formula  symmetry  system  experimental value  theory  calculated band gap [eV]
Be2Zn3SeSTe3  Pm  -  -  revPBE  0.72
AlBN2  P3m1  (11-20) face, 4.3 Å film  -  HSE06 hybrid DFT  3.09
ST12 Si  -  -  Si (Fd-3m): band gap 1.1 eV (bulk)  DFT-LDA  1.04
In5GaSe6  Cm  two-dimensional crystal, 1 layer  -  PBE+D3(BJ)  1.56